{"formula": "amorphous InGaZnO4 (a-InGaZnO4)", "case": "O atom (bonded to 3 In and 1 Ga; 3.55 Å from the defect) at an O vacancy holding one H (charge +1; as H on metal; the missing O was bonded to 3 In and 1 Ga; nearest metals Ga at 1.9 Å, In at 2.2 Å, In at 2.4 Å, In at 2.6 Å and Ga at 3.6 Å)", "xc": "r2SCAN meta-GGA", "remark": "not checked against measurements; a learned potential made the glass; without the cell's charged background, about 0.2 eV higher per unit of positive charge; with the core hole its sign may differ", "initial-state O 1s binding-energy shift (relative to its element's mean in the defect-free film) [eV]": 0.49, "initial-state O 1s binding-energy shift (relative to the same atom without the defect) [eV]": 0.12}